{"formula": "hafnium nitride", "sg": "Fm-3m", "case": "Si substituting for N (Si_N), rich limits set by the pure elements or spontaneous vacancies, ignoring other compounds", "xc": "optB86b-vdW on r2SCAN geometries", "remark": "not checked against measurements", "defect formation energy of dissolved Si, Hf-rich chemical potentials, bulk Si reference [eV]": 2.50, "defect formation energy of dissolved Si, N-rich chemical potentials, bulk Si reference [eV]": 4.16}